Computed values

Formula  Symmetry  Theory  Result
InIBr  C2/c, #15  r²SCAN+rVV10  crystallographic density Dx 4.64 g/cc; energy relative to the most stable decomposition products 39 meV per atom; cohesion energy 2.58 eV per atom
CsLu2F7  R-3m, #166  DFT-r2SCAN  crystallographic density Dx 6.34 g/cc; energy relative to the most stable decomposition products 85 meV per atom; cohesion energy 5.61 eV per atom
Bi4NiCoO8  P-1, #2  r²SCAN+U  crystallographic density Dx 8.79 g/cc
Fr2CoO3  Cm  r²SCAN+U  crystallographic density Dx 6.44 g/cc; energy relative to the most stable decomposition products 22 meV per atom